Relaxed structures from a DFT study of these cases:
- an O vacancy with added S near the interface of amorphous Al2O3 on amorphous SiO2
- an O vacancy near the interface of amorphous Al2O3 on amorphous SiO2

They can include metastable forms and reference structures, such as a clean host or a free molecule. Learned potentials proposed many of the starting structures, and made any amorphous part.

A periodic cell (Al52O147SSi35), relaxed in HSE06:
235
Lattice="11 0 0 0 11 0 0 0 24.3453" pbc="T T T"
Al 5.353 1.006 0.131
Al 2.375 8.414 0.055
Al 2.497 2.909 0.156
O 2.872 6.34 0.222
Si 7.113 7.425 0.264
O 1.039 1.954 0.364
Si 8.881 5.16 0.42
O 4.176 8.716 0.365
O 4.078 2.169 0.515
Al 5.982 4.832 0.597
O 2.361 10.293 0.599
Al 0.858 0.218 0.748
Al 10.51 2.812 0.843
O 7.632 4.359 1.145
O 9.449 1.528 1.177
O 6.053 6.553 1.19
Al 9.835 7.762 1.239
O 8.079 8.31 1.264
O 9.539 6.037 1.649
Al 3.818 10.027 1.609
O 5.127 0.201 1.738
O 1.858 8.001 1.704
O 2.63 3.691 1.781
Al 2.38 6.324 1.95
O 5.427 4.114 2.086
Al 4.166 2.952 2.189
O 10.92 3.545 2.393
O 0.616 10.87 2.499
Al 8.5 1.267 2.555
O 10.507 8.542 2.599
Al 7.4 9.1 2.847
O 7.484 10.842 2.781
Al 5.43 6.781 2.931
Al 1.25 9.198 2.875
Al 7.123 4.114 2.999
Al 10.317 5.142 2.99
O 1.185 5.535 2.957
O 5.795 8.466 2.965
O 7.082 2.274 3.094
Al 1.511 3.691 3.209
O 3.684 6.44 3.193
O 3.061 9.887 3.182
Al 5.921 0.867 3.26
O 4.413 1.995 3.638
O 8.757 4.368 3.685
Al 0.322 0.884 3.907
O 9.603 1.367 3.947
O 1.651 2.007 3.91
O 6.37 5.616 3.93
O 8.378 8.411 4.105
O 10.143 6.28 4.302
Al 10.186 8.007 4.331
O 2.766 4.074 4.44
O 0.975 8.552 4.508
Al 3.858 10.296 4.688
O 5.542 10.848 4.687
Al 3.035 5.759 4.787
Al 3.155 2.345 4.995
Al 9.402 2.435 5.346
Al 9.126 5.208 5.334
O 10.857 3.397 5.355
O 0.255 10.907 5.434
O 2.991 0.541 5.606
O 3.55 8.814 5.617
O 4.413 5.718 5.822
Al 6.228 5.952 5.762
Al 7.9 8.234 5.83
O 8.364 3.674 6.048
O 8.004 6.403 6.008
Al 1.862 8.337 5.967
O 1.998 6.598 6.123
O 7.974 10.071 6.112
Al 6.492 0.046 6.235
O 6.106 7.739 6.163
O 9.85 8.366 6.162
Al 9.69 10.495 6.382
Al 1.588 0.156 6.586
O 6.56 1.678 6.637
O 9.514 1.299 6.675
O 3.532 2.97 6.689
O 10.297 5.505 6.707
Al 4.722 8.524 6.885
Al 10.976 3.954 6.992
O 6.105 4.606 7.018
Al 7.121 3.184 7.159
Al 4.347 4.557 7.267
O 5.593 9.995 7.26
O 1.673 9.519 7.35
Al 9.803 6.918 7.596
O 1.261 1.477 7.682
O 1.543 4.241 7.661
Al 1.842 5.95 7.838
O 10.088 10.549 8.126
Al 2.514 2.822 8.237
Al 10.497 1.365 8.29
O 10.12 3.151 8.344
O 3.545 5.877 8.325
O 8.662 8.13 8.38
O 0.454 6.962 8.459
O 3.977 8.747 8.514
O 8.745 5.731 8.775
O 7.371 3.329 8.958
O 4.265 3.632 8.974
Al 2.404 9.368 9.02
Al 5.682 9.593 8.999
Al 8.895 9.721 9.098
O 7.298 10.385 9.316
Al 8.991 4.074 9.351
Al 7.741 7.025 9.406
O 6.206 7.917 9.63
O 5.028 0.1 9.71
Al 5.841 3.649 9.84
O 1.957 2.724 9.932
O 2.397 10.845 9.967
O 10.815 1.142 10.144
Al 3.729 5.32 10.112
O 1.776 5.425 10.153
Al 0.686 6.833 10.235
O 1.892 8.172 10.307
O 5.625 5.285 10.397
Al 6.631 0.63 10.501
Al 1.58 1.244 10.802
O 8.262 1.226 10.846
O 9.763 4.105 10.912
S 9.852 9.518 11.027
O 5.894 2.382 11.096
O 7.772 6.745 11.136
O 4.003 6.848 11.113
Al 4.002 10.807 11.102
Si 9.66 0.552 11.2
Al 5.854 6.956 11.221
O 10.336 6.982 11.24
Al 1.551 3.951 11.277
Si 2.931 7.954 11.617
O 3.345 4.14 11.687
O 3.681 9.3 11.859
O 5.799 10.887 11.927
O 3.075 0.959 12.063
O 0.966 2.374 12.194
O 7.597 3.897 12.224
Si 9.031 7.004 12.179
Si 9.159 4.257 12.405
Si 6.421 2.914 12.598
O 0.938 4.936 12.608
O 10.11 0.777 12.731
O 2.017 7.359 12.786
O 6 7.728 12.794
O 9.168 5.696 13.098
O 8.568 8.139 13.233
Si 10.823 2.083 13.349
O 5.321 3.835 13.339
Si 3.717 4.007 13.283
Si 6.085 0.196 13.489
O 6.846 1.64 13.498
O 9.781 3.267 13.482
Si 1.664 5.965 13.575
Si 3.242 1.08 13.695
Si 7.059 8.357 13.819
O 3.13 2.663 13.999
O 3.092 5.288 14.054
O 6.891 9.971 14.105
O 4.648 0.456 14.174
O 2.131 0.187 14.439
O 0.701 6.385 14.779
O 0.214 1.776 14.872
O 6.96 7.699 15.287
Si 1.088 0.635 15.594
O 0.238 10.401 16.141
Si 10.998 6.519 16.206
O 9.806 5.447 16.449
O 10.381 8.001 16.42
O 1.891 1.295 16.804
Si 6.841 7.824 16.88
Si 10.693 9.352 17.242
O 1.141 6.269 17.307
O 5.394 7.247 17.3
O 7.067 9.403 17.316
O 8.143 1.178 17.586
O 7.805 6.729 17.572
O 1.697 3.725 17.681
Si 8.844 5.518 17.757
O 8.198 4.01 17.938
O 3.187 8.273 17.928
O 9.43 9.966 18.015
Si 1.887 2.199 18.119
Si 7.952 10.58 18.062
Si 1.848 5.214 18.277
O 3.407 5.65 18.317
Si 4.199 7.072 18.331
O 0.72 9.023 18.428
Si 8.011 2.515 18.568
O 3.309 2.006 18.867
O 9.742 6.049 19.004
Si 2.208 8.987 18.984
O 0.761 1.659 19.174
O 6.529 2.287 19.214
O 2.679 10.49 19.215
O 7.288 10.769 19.54
O 1.094 5.205 19.719
O 9.06 2.42 19.824
Si 3.341 0.768 19.911
O 4.691 7.247 19.88
Si 6.344 0.955 20.138
O 4.844 0.408 20.231
Si 10.656 5.712 20.295
O 2.32 8.129 20.356
Si 0.799 1.37 20.784
O 9.699 4.68 21.081
Si 3.637 7.524 21.083
O 2.376 1.169 21.173
Si 9.596 3.104 21.205
O 10.929 0.119 21.284
O 10.986 6.795 21.413
O 0.112 2.621 21.525
O 6.647 1.345 21.645
O 3.343 6.202 21.947
O 4.287 8.629 22.065
O 9.933 8.954 22.107
O 8.627 2.758 22.442
Si 10.091 10.49 22.533
Si 0.008 7.852 22.618
O 8.639 0.155 22.743
Si 7.724 1.474 22.82
O 1.515 8.336 22.934
O 2.485 4.069 23.268
Si 3.415 5.369 23.323
Si 5.039 9.156 23.357
O 5.107 10.727 23.376
O 6.452 8.376 23.528
O 4.949 4.92 23.613
O 7.983 6.239 23.894
O 10.832 10.512 23.948
O 10.47 7.368 24.063
O 6.885 1.716 24.174
O 9.98 4.174 24.228

A periodic cell (Al52O147SSi35, charge +4), relaxed in HSE06:
235
Lattice="11 0 0 0 11 0 0 0 24.3453" pbc="T T T"
Al 2.358 8.319 0.001
Al 5.329 0.998 0.056
Al 2.454 2.875 0.099
O 2.858 6.307 0.16
Si 7.083 7.373 0.209
O 4.137 8.717 0.311
O 1.002 1.928 0.363
Si 8.872 5.119 0.401
O 4.022 2.12 0.468
Al 5.984 4.772 0.545
O 2.244 10.232 0.588
Al 0.758 0.195 0.725
Al 10.491 2.787 0.857
O 6.022 6.508 1.143
Al 9.821 7.719 1.121
O 9.474 1.481 1.238
O 7.632 4.328 1.155
O 8.066 8.255 1.207
Al 3.751 10.053 1.505
O 9.55 6.008 1.626
O 5.097 0.187 1.68
O 1.844 7.926 1.663
O 2.606 3.676 1.75
Al 2.369 6.253 1.89
O 5.416 4.046 2.034
Al 4.141 2.9 2.121
O 10.883 3.532 2.426
O 10.498 8.488 2.483
O 0.543 10.846 2.49
Al 8.476 1.229 2.576
O 7.455 10.805 2.743
Al 7.412 9.062 2.754
Al 1.24 9.188 2.756
Al 5.409 6.735 2.858
Al 7.084 4.07 2.96
Al 10.297 5.135 2.993
O 1.205 5.505 3.006
O 5.847 8.39 3.009
O 7.062 2.238 3.101
O 3.673 6.384 3.139
O 3.035 9.891 3.109
Al 5.898 0.834 3.183
Al 1.502 3.646 3.171
O 4.359 1.961 3.604
O 8.703 4.377 3.711
Al 0.262 0.85 3.891
O 1.598 1.966 3.901
O 6.283 5.551 3.902
O 9.524 1.285 4.033
O 8.419 8.431 4.058
Al 10.184 7.985 4.188
O 10.14 6.256 4.355
O 0.912 8.59 4.421
O 2.721 4.008 4.477
Al 3.828 10.329 4.594
O 5.519 10.854 4.64
Al 2.972 5.715 4.683
Al 3.111 2.311 4.952
Al 8.999 5.214 5.296
Al 9.366 2.275 5.475
O 10.844 3.178 5.54
O 0.199 10.868 5.455
O 2.982 0.558 5.605
O 3.488 8.862 5.555
Al 6.093 5.943 5.683
Al 7.707 8.2 5.672
O 4.295 5.704 5.83
Al 1.825 8.343 5.847
O 7.871 6.411 5.899
O 1.87 6.593 5.969
O 5.983 7.749 6.092
O 7.894 9.98 6.096
Al 6.475 0.067 6.155
O 8.441 3.627 6.168
O 9.874 8.425 6.19
Al 9.629 10.308 6.332
Al 1.578 0.095 6.528
O 6.614 1.683 6.618
O 9.443 1.059 6.822
O 10.063 5.524 6.816
Al 4.668 8.608 6.808
O 3.453 3.007 6.899
O 6.057 4.615 6.979
Al 10.72 3.953 7.051
Al 7.072 3.212 7.155
O 5.505 10.1 7.195
Al 4.3 4.604 7.319
O 1.635 9.467 7.316
Al 9.889 7.129 7.433
Al 1.688 5.943 7.606
O 1.192 1.325 7.721
O 1.299 4.245 7.697
Al 2.195 2.77 8.15
Al 10.476 1.249 8.273
O 3.302 5.877 8.263
O 10.152 10.325 8.269
O 10.127 2.968 8.444
O 0.447 7.04 8.388
O 8.476 7.668 8.429
O 3.968 8.799 8.458
Al 5.486 9.817 8.923
O 7.428 3.445 8.951
Al 2.377 9.299 8.983
O 4.546 4.089 9.228
O 7.194 10.466 9.327
Al 9.072 3.77 9.525
O 9.424 5.431 9.595
Al 8.036 6.397 9.647
Al 7.88 8.922 9.645
O 4.909 0.304 9.718
S 10.279 9.628 9.676
O 6.167 8.302 9.757
O 1.957 2.66 9.94
Al 6.083 3.969 9.995
Al 3.445 5.282 9.993
O 2.34 10.726 10.025
O 10.762 1.006 10.201
O 1.641 5.326 10.208
Al 0.663 6.798 10.166
O 2.032 8 10.212
O 6.588 5.663 10.359
Al 6.529 0.764 10.472
O 8.196 1.275 10.632
Al 1.648 1.162 10.867
O 8.214 7.651 10.922
O 4.137 6.636 10.994
Al 5.858 7.219 11.143
Al 4.008 10.741 11.139
Si 9.588 1.554 11.249
O 6.052 2.66 11.212
O 9.601 3.296 11.207
O 10.676 7.662 11.31
Al 1.567 3.88 11.366
Si 3.045 7.792 11.517
O 3.92 9.092 11.661
O 3.3 4.091 11.774
O 5.778 10.992 11.912
O 3.023 0.816 12.123
Si 9.324 7.37 12.128
O 0.922 2.299 12.245
O 9.291 5.807 12.468
Si 9.211 4.247 12.647
O 0.84 4.946 12.558
O 9.832 1.063 12.743
O 2.188 7.239 12.731
O 6.276 7.686 12.741
Si 6.403 3.005 12.814
O 7.653 3.985 12.761
O 8.804 8.271 13.33
Si 3.64 3.953 13.388
Si 6.083 0.191 13.507
Si 10.835 2.113 13.527
O 5.247 3.893 13.477
O 6.796 1.651 13.583
Si 1.593 5.946 13.57
Si 3.22 0.965 13.771
O 10.03 3.488 13.767
Si 7.223 8.376 13.849
O 3.105 2.553 14.025
O 6.963 9.981 14.023
O 4.635 0.333 14.189
O 2.913 5.17 14.157
O 2.106 0.068 14.478
O 0.528 6.485 14.628
O 0.179 1.598 14.963
O 7.084 7.691 15.271
Si 1.112 0.489 15.697
Si 10.917 6.489 16.138
O 0.268 10.268 16.227
O 9.716 5.414 16.322
O 10.293 7.941 16.463
O 1.942 1.216 16.828
Si 6.851 7.801 16.875
O 1.139 6.151 17.107
O 5.361 7.279 17.178
Si 10.658 9.251 17.331
O 7.087 9.371 17.3
O 8.134 1.118 17.564
O 1.714 3.657 17.622
O 7.747 6.655 17.567
Si 8.794 5.441 17.677
O 8.156 3.937 17.842
O 3.154 8.248 17.893
Si 1.903 2.156 18.131
O 9.427 9.924 18.09
Si 7.949 10.539 18.085
Si 1.867 5.172 18.15
O 3.418 5.624 18.16
Si 4.194 7.05 18.24
Si 7.974 2.465 18.523
O 0.681 8.867 18.496
O 3.305 1.966 18.904
O 9.745 5.939 18.892
Si 2.194 8.929 18.989
O 0.745 1.639 19.166
O 6.491 2.23 19.164
O 2.611 10.455 19.193
O 1.134 5.234 19.6
O 7.272 10.736 19.551
O 9.027 2.422 19.78
O 4.706 7.18 19.787
Si 3.316 0.7 19.917
Si 6.297 0.914 20.11
O 4.818 0.315 20.217
Si 10.688 5.694 20.18
O 2.355 8.078 20.35
Si 0.779 1.31 20.765
O 9.798 4.653 21.032
Si 3.687 7.455 21.019
O 2.342 1.094 21.18
Si 9.574 3.09 21.156
O 10.886 0.062 21.262
O 10.957 6.841 21.253
O 0.053 2.527 21.538
O 6.574 1.373 21.611
O 3.372 6.144 21.89
O 4.314 8.567 22.008
O 9.863 8.929 22.085
O 8.563 2.801 22.38
Si 10.971 7.813 22.521
Si 10.02 10.473 22.509
O 8.592 0.19 22.68
Si 7.671 1.507 22.764
O 1.456 8.303 22.901
O 2.442 4.042 23.225
Si 3.409 5.315 23.263
Si 5.027 9.13 23.3
O 5.082 10.703 23.326
O 6.439 8.355 23.501
O 4.926 4.843 23.585
O 7.95 6.17 23.869
O 10.405 7.263 23.938
O 10.722 10.468 23.944
O 6.858 1.737 24.14
O 9.965 4.122 24.221

A periodic cell (Al52O148Si35), relaxed in r2SCAN:
235
Lattice="11 0 0 0 11 0 0 0 24.3453" pbc="T T T"
Al 5.294 0.955 0.137
Al 2.359 8.343 0.055
Al 2.447 2.881 0.182
O 2.823 6.296 0.23
O 1 1.909 0.349
Si 7.076 7.376 0.268
Si 8.84 5.104 0.415
O 4.166 8.64 0.357
O 4.022 2.122 0.527
Al 5.925 4.775 0.596
O 2.376 10.232 0.563
Al 0.877 0.157 0.68
Al 10.46 2.756 0.819
O 9.345 1.504 1.109
O 7.583 4.303 1.134
O 6.001 6.501 1.178
Al 9.796 7.704 1.256
O 8.041 8.253 1.28
Al 3.803 9.941 1.633
O 5.083 0.154 1.746
O 9.498 5.975 1.652
O 1.835 7.963 1.713
O 2.586 3.653 1.816
Al 2.327 6.272 1.976
O 5.371 4.055 2.086
Al 4.113 2.887 2.218
O 10.875 3.487 2.37
O 0.57 10.815 2.408
Al 8.427 1.226 2.51
O 10.468 8.494 2.611
O 7.431 10.792 2.793
Al 5.361 6.746 2.922
O 5.726 8.439 2.926
Al 7.356 9.044 2.871
Al 1.206 9.158 2.884
Al 7.068 4.07 2.992
Al 10.269 5.075 3
O 1.13 5.477 2.976
O 7.012 2.226 3.092
Al 1.45 3.635 3.243
O 3.625 6.368 3.219
O 2.999 9.881 3.192
Al 5.864 0.81 3.279
O 4.344 1.939 3.682
O 8.704 4.293 3.689
Al 0.262 0.834 3.806
O 9.558 1.374 3.869
O 1.593 1.947 3.898
O 6.338 5.589 3.893
O 8.336 8.363 4.131
O 10.094 6.229 4.303
Al 10.155 7.96 4.346
O 2.672 3.996 4.536
O 0.974 8.452 4.5
Al 3.755 10.309 4.724
O 5.472 10.818 4.723
Al 2.96 5.691 4.852
Al 3.077 2.264 5.062
O 0.16 10.815 5.25
Al 9.328 2.444 5.259
O 10.774 3.455 5.275
Al 9.077 5.185 5.339
O 3.582 8.759 5.575
O 2.841 0.489 5.686
Al 6.202 5.944 5.717
O 4.402 5.67 5.794
Al 1.908 8.226 5.934
Al 7.882 8.205 5.895
O 7.955 6.363 5.988
O 8.324 3.658 6.059
O 6.084 7.726 6.116
O 7.968 10.063 6.083
Al 6.493 0.039 6.223
O 1.937 6.514 6.183
O 9.825 8.317 6.17
Al 9.677 10.473 6.319
Al 1.29 0.005 6.646
O 9.389 1.298 6.61
O 6.48 1.669 6.661
O 3.598 2.985 6.841
O 10.2 5.511 6.767
Al 10.951 3.985 6.91
Al 4.754 8.547 6.851
O 6.124 4.65 7.032
Al 7.064 3.178 7.147
Al 4.377 4.627 7.313
O 1.789 9.383 7.298
O 5.696 9.966 7.307
O 1.203 1.578 7.493
O 1.495 4.261 7.593
Al 9.801 6.992 7.588
O 10.682 10.627 7.746
Al 10.49 1.342 8.118
Al 2.332 2.781 8.092
Al 1.732 5.939 8.092
O 10.163 3.133 8.305
O 3.521 5.959 8.262
O 8.412 7.979 8.264
O 0.363 7.092 8.536
O 4.07 8.736 8.509
O 7.43 3.365 8.925
Al 2.506 9.363 8.916
Al 5.719 9.529 9.025
O 8.965 5.711 9.069
O 4.614 4.015 9.211
Al 9.035 4.021 9.27
Al 7.632 6.778 9.48
Al 8.735 9.156 9.608
O 7.333 10.169 9.603
O 5.077 0.121 9.684
O 6.147 7.855 9.669
O 2.093 2.647 9.857
O 1.827 5.271 9.938
O 2.437 10.814 9.904
O 10.811 1.224 10.049
Al 6.14 3.887 10.026
Al 3.588 5.28 9.95
O 10.368 9.368 9.967
Al 0.268 7.926 10.143
O 2.026 8.173 10.233
Al 6.629 0.586 10.492
O 8.204 1.295 10.473
O 6.588 5.555 10.522
Al 1.608 1.192 10.728
O 8.392 7.779 10.828
Si 9.598 1.686 11.026
O 9.5 3.467 11.012
Al 4.022 10.748 11.048
O 4.07 6.62 11.059
Al 1.65 3.962 11.166
Al 5.795 7.059 11.219
O 6.056 2.611 11.281
Si 3.02 7.829 11.518
O 3.958 9.104 11.627
O 3.36 4.055 11.741
O 10.845 7.474 11.754
O 5.78 10.974 11.952
O 3.002 0.78 12.065
O 0.977 2.368 12.131
Si 9.316 7.373 12.132
O 0.923 5.013 12.376
O 9.024 5.81 12.37
Si 9.142 4.263 12.522
O 9.789 1.259 12.565
O 2.276 7.334 12.835
O 6.247 7.632 12.767
Si 6.367 2.938 12.872
O 7.686 3.807 12.925
Si 10.855 2.227 13.353
Si 3.617 3.918 13.35
O 8.75 8.219 13.385
Si 6.005 0.129 13.548
O 5.225 3.869 13.531
Si 1.591 5.968 13.46
O 10.139 3.644 13.602
Si 3.162 0.917 13.699
O 6.675 1.593 13.717
Si 7.189 8.328 13.866
O 3.089 2.503 14.001
O 2.868 5.131 14.114
O 6.879 9.92 14.101
O 4.528 0.217 14.191
O 2.008 0.054 14.415
O 0.524 6.392 14.601
O 0.112 1.656 14.811
O 7.026 7.637 15.305
Si 0.996 0.543 15.582
Si 10.935 6.472 16.1
O 0.122 10.352 16.169
O 9.737 5.406 16.38
O 10.313 7.942 16.398
O 1.823 1.246 16.748
Si 6.829 7.769 16.899
O 1.129 6.185 17.138
O 5.363 7.202 17.261
Si 10.625 9.267 17.265
O 7.028 9.354 17.321
O 8.138 1.106 17.594
O 1.626 3.667 17.615
O 7.77 6.666 17.609
Si 8.831 5.462 17.74
O 8.202 3.946 17.928
O 3.141 8.198 17.898
Si 1.823 2.147 18.075
O 9.379 9.861 18.079
Si 7.917 10.519 18.093
Si 1.815 5.168 18.175
O 3.382 5.577 18.213
Si 4.165 7.003 18.291
O 0.68 8.917 18.417
Si 7.992 2.454 18.57
O 3.247 1.957 18.821
O 9.762 6.006 18.955
Si 2.176 8.925 18.961
O 0.69 1.613 19.126
O 2.642 10.442 19.126
O 6.494 2.236 19.187
O 1.103 5.209 19.641
O 7.239 10.72 19.56
O 9.021 2.349 19.836
O 4.637 7.157 19.848
Si 3.289 0.71 19.863
Si 6.295 0.92 20.14
O 4.792 0.37 20.206
Si 10.664 5.672 20.265
O 2.297 8.104 20.35
Si 0.731 1.296 20.737
O 9.706 4.621 21.029
O 2.308 1.079 21.12
Si 3.607 7.469 21.074
O 10.833 0.041 21.179
Si 9.567 3.051 21.21
O 10.981 6.736 21.407
O 0.078 2.541 21.523
O 6.591 1.334 21.64
O 3.288 6.156 21.941
O 4.29 8.57 22.038
O 9.894 8.886 22.095
O 8.584 2.725 22.441
Si 10.037 10.439 22.478
Si 10.986 7.801 22.62
O 8.583 0.107 22.704
Si 7.676 1.436 22.821
O 1.498 8.287 22.924
O 2.424 4.029 23.277
Si 3.363 5.324 23.326
Si 5.019 9.104 23.35
O 5.076 10.678 23.363
O 6.441 8.337 23.519
O 4.898 4.87 23.602
O 7.957 6.198 23.89
O 10.832 10.513 23.858
O 10.454 7.337 24.075
O 6.827 1.673 24.172
O 9.947 4.133 24.202
